{"formula": "ordered In₂SSe₀.₅Te₁.₅", "sg": "No. 44", "xc": "SOGGA", "DOS within ~0.4 eV of EF [states/eV per atom]": 0.380}
{"formula": "Fe₄Co₃PtNi₂", "sg": "No. 38", "case": "neutral Pt-site vacancy (VPt), 50-atom cell", "xc": "N12", "DOS within ~0.4 eV of EF [states/eV per atom]": 1.152, "degree of spin polarisation around EF [%]": -34.84, "net spin magnetisation per cell [Bohr magnetons]": 80.94, "largest local magnetic moment (spin contribution) [Bohr magnetons]": 2.635}